Simulation summary

With hybrid DFT (HSE06), we obtain for a pair made of a missing C atom and a vanadium substitutional on Si in 4H-carborundum (P6$_3$mc) (4H polytype, charge +1, spin 1, on the hexagonal site of C and the hexagonal site of Si, about C3v symmetry, nucleus: V with 3 C at 2.01 to 2.02 Å, part of the defect and with the most spin) (remark: transition-metal guests' couplings missed their lab check; the orbital term is left out, and may be large) a principal ⁵¹V hyperfine value (smallest in size) of -34.1 MHz, a principal ⁵¹V hyperfine value (middle in size) of -46.9 MHz, a principal ⁵¹V hyperfine value (largest in size) of -46.9 MHz and a core-polarization part of the isotropic ⁵¹V hyperfine coupling of -209 MHz.